DFT (r2SCAN) run on Ta3Pb5O12F in P6_3/m finished: density = 8.14 g/cm³, energy above competing phases = 145 meV/atom, cohesive energy = 5.68 eV/atom
r2SCAN+rVV10 run on ZrSrO3 in R3m finished: density = 5.31 g/cm³, energy above competing phases = 53 meV/atom, cohesive energy = 6.90 eV/atom [expt.: ZrSrO3 (Pnma): density = 5.48 g/cm³]
hybrid DFT (HSE06) run on MnNi36Zn3O40 in P-1 (remark: the magnetic order is undecided) finished: net moment = 0.04 μB per atom
r2SCAN+rVV10 run on GaZn2NaSe4 in I-42m finished: calculated band gap = 1.87 eV
hybrid DFT (HSE06) run on NiBa3O4 in R-3c (remark: the magnetic order is undecided) finished: largest atomic moment = 1.49 μB, magnetisation = 0.00 T, lead of parallel spins over the best other order = 0.0 meV per magnetic atom
DFT (r2SCAN) run on IrSi in P2_13 finished: mean energy of a set of vacancies = 1.10 eV
r2SCAN+U run on Cu8Sr15BaO24 in C2 finished: largest atomic moment = 0.53 μB, magnetisation = 0.00 T, lead of parallel spins over the best other order = -185 meV per magnetic atom
DFT (r2SCAN) run on PdSr2Na in C2/m, (1 0 -1) surface finished: work function = 2.44 eV